[PET-OMAD-S (machine-learned potential)] ordered Mo0.5W0.5Pt (C2/m, No. 12): G_Hill = 144.1 GPa, Hill-averaged Young's modulus = 372.2 GPa, highest zone-center phonon frequency of the computed cell = 217.9 cm⁻¹, mixing enthalpy with respect to Pmma MoPt and Pmma WPt = -2.449 meV per atom, Poisson's ratio (Voigt–Reuss–Hill average) = 0.292, polycrystalline longitudinal elastic wave velocity v_l = 5.131 km s⁻¹